First-principles data

ferrocolumbite (iron(II) niobate) was studied in r2SCAN+U, where its electrons per atom (filled shells, Fe 3d) equals 6.1, its band centre from the valence band top (filled shells, Fe 3d) equals -3.53 eV, its electrons per atom (filled shells, Nb 4d) equals 2.5, its band centre from the valence band top (filled shells, Nb 4d) equals -5.50 eV, its electrons per atom (filled shells, O 2p) equals 4.9 and its band centre from the valence band top (filled shells, O 2p) equals -4.33 eV.

Sr₂WO₅ (space group No. 62) was studied in DFT-r2SCAN, where its gap slope with pressure equals 9.2 meV/GPa, its calculated gap slope with log volume equals -0.93 eV, its calculated least direct gap slope with log volume equals -1.06 eV and its hydrostatic bulk modulus equals 102 GPa.

C₁₀H₁₂Cl₂N₂Si (space group No. 15) was studied in r2SCAN+rVV10, where its distance to the next valence band equals 0.00 eV.

Within DFT-r2SCAN, SrCu₂GeSe₄ (space group No. 23) is found to have a mean Bader basin volume (Sr) of 20.2 Å³, a mean Bader basin volume (Cu) of 16.5 Å³, a mean Bader basin volume (Ge) of 15.0 Å³ and a mean Bader basin volume (Se) of 31.3 Å³.

Within DFT-r2SCAN, Sc₂ZrFe₄Si₄ (space group No. 71) is found to have a volume of 14.8 Å³ per atom.

La₂Sc₂CSb₂ (space group No. 139) was studied in DFT-r2SCAN, where its formation energy equals -1.15 eV per atom.

Within r2SCAN+rVV10, Y₈C₃S (space group No. 166) is found to have a plasma frequency of 2.37 eV, a rms Fermi velocity of 3.11 ×10⁵ m/s, a resistivity times mean free path of 29.0 ×10⁻¹⁶ Ω m², a lowest plasma frequency of 1.45 eV, a highest plasma frequency of 2.72 eV and a resistivity times mean free path along best axis of 22.4 ×10⁻¹⁶ Ω m².

NaScCl₄ (space group No. 15) was studied in r2SCAN+rVV10 shifted to the HSE06 gap, where its refractive index at long wavelengths equals 1.74, its electronic permittivity equals 3.02, its refractive index at 589 nm equals 1.77, its birefringence at long wavelengths equals 0.038, its birefringence at 589 nm equals 0.044 and its Abbe number equals 32.